Crystal  Space group  Method  Result
GeSb₄Se₄  P3̄m1  r2SCAN+rVV10  elastic constant C11 95.9 GPa; elastic constant C12 26.4 GPa; elastic constant C13 24.8 GPa; elastic constant C33 30.1 GPa; elastic constant C44 24.2 GPa; elastic constant C14 13.1 GPa
ordered Ti₃In₀.₂₅Ga₀.₇₅  Pmmm  r²SCAN  elastic constant C11 203 GPa; elastic constant C12 61.5 GPa; elastic constant C13 68.0 GPa; elastic constant C22 210 GPa; elastic constant C23 66.9 GPa; elastic constant C33 215 GPa